ordered MgSe0.4Te0.6 [I-4m2] was studied in DFT-HSE06 (remark: doubtful), where its m_h* (harmonic average over directions) equals 0.554 m₀.

Within DFT-PBEsol, BaAgIn6 [P4/mmm] is found to have a compression modulus of 46 GPa.

Within DFT-r2SCAN, Co2Cu2In2TiZr [P-4m2] is found to have an enthalpy of formation of -0.1 eV/atom.

Ga2PtRh3 [P2/m] was studied in TPSS, where its density of states within about 0.2 eV of the Fermi energy equals 0.692 states/eV per atom.